1% Si-doped Ag with 200 nm grains and Σ5(310) GBs / VASP (PBEsol) with Borisov's relation / Ag grain-boundary diffusion activation energy at the post-anneal solute coverage: 0.576 eV / segregation energy (E_segr): -0.427 eV